Calculated properties

bare Ru(0001) versus methylated amorphous SiO2 (a model of SiOCH), with 2.8 Si-CH3 and 1.4 OH per nm², initial uptake of (benzene)(1,3-cyclohexadiene)ruthenium with no inhibitor, precursor at 10 Pa; transition-state theory on rev-vdW-DF2//r2SCAN+rVV10 (no better than guessing on published processes) (remark: this method missed its lab check on sticking probabilities; first steps on ideal surfaces, not a film's selectivity; one patch of a glass that a learned potential made; the limits are for a further step that takes 1 s or no time; the slab may have a lower form; this approach missed its lab check on selectivity; uptake on Ru(0001) may be too high; uptake on SiOCH may be too low); lower limit of log10 of the uptake rate on Ru(0001) over that on SiOCH (150 °C): 11.1; lower limit of log10 of the uptake rate on Ru(0001) over that on SiOCH (250 °C): 10.2; lower limit of log10 of the uptake rate on Ru(0001) over that on SiOCH (350 °C): 9.6; upper limit of log10 of the uptake rate on Ru(0001) over that on SiOCH (150 °C): 14.4; upper limit of log10 of the uptake rate on Ru(0001) over that on SiOCH (250 °C): 15.4; upper limit of log10 of the uptake rate on Ru(0001) over that on SiOCH (350 °C): 16.1